Calculated properties

| compound | symmetry | method | EFG V_zz (Zn) [×10²¹ V/m²] | electric field gradient asymmetry η at the zinc nucleus | magnitude of the Zn quadrupole coupling constant [MHz] | highest pure quadrupole resonance frequency of zinc [MHz] |
|---|---|---|---|---|---|---|
| hexagonal ZnNb4C3 | P6_3/mmc | r2SCAN | -6.51 | 0.00 | 19.2 | 5.77 |